Computed values

triclinic ordered CaAs$_{0.25}$P$_{2.75}$ (P1)
functional: DFT (r2SCAN)
theoretical minimum direct band gap: 1.539 eV

orthorhombic zinc metagermanate (Amm2)
functional: evGW0@r2SCAN
theoretical minimum direct band gap: 4.461 eV